First-principles data

Cl_O in low-density a-InGaZnO4 (4.75 g/cm³), where the host O had bonds of 1.83 Å to Ga, 2.00 Å to Zn and 2.06 Å to In
functional: HSE06
remark: a learned potential made the glass; not checked against measurements; one site in one model
reaction energy ΔE for V_O (charge 0) + ½Cl2 → filled site (charge +1) with E_F at the conduction band minimum (negative if favourable): -1.98 eV
reaction energy ΔE for V_O (charge +2) + ½Cl2 → filled site (charge +1) with E_F at the conduction band minimum (negative if favourable): -2.79 eV